Ni-Cu-Sn compound NiCuSn2 (space group Pmma, No. 51), neutral Ni monovacancy (VNi), 32-atom cell, μi = μi(pure element) by SevenNet-0 (machine-learned potential) -> formation enthalpy 0.5 eV
vacancy-ordered double perovskite cesium hexabromostannate(IV), (111) face, 6.2 Å thin film by r2SCAN -> ⟨dNN⟩ 2.879 Å, film thickness (nucleus to nucleus) 3.036 Å, closest atom–atom distance 2.633 Å